hexagonal Ga6Pd3NiCa in No. 187 by r²SCAN+rVV10 (remark: doubtful: it includes the strain energy of another functional's geometry) -> energy of mixing from CaPd4Ga6 and CaNi4Ga6 in the P-6m2 structure -16.75 meV/atom
(010)-oriented orthorhombic PtNbSi surface in No. 62, 9.5 Å thick by HISS (remark: doubtful: it includes the strain energy of another functional's geometry) -> surface energy 2.6 J/m2